Formula	Case	Theory	Nearest Ni neighbour distance from the Si solute [Å]	Nearest Al neighbour distance from the Si solute [Å]	Bader charge of the Si solute [e]	V<sub>Voronoi</sub> of the Si solute [Å3]
Si substituting for Ni at the Σ7 (321)[-111] symmetric tilt grain boundary in CsCl-type NiAl	most stable site, one solute atom per 0.92 nm²	r²SCAN	2.34	2.46	-1.13	13.6